Computed values

Q: What does optB88-vdW give for Hf2Au (I4/mmm) (biaxial ε∥ = +1.5%, (001) plane)?
A: The lowest optical phonon at the zone centre (negative if imaginary) is 72.17 cm⁻¹.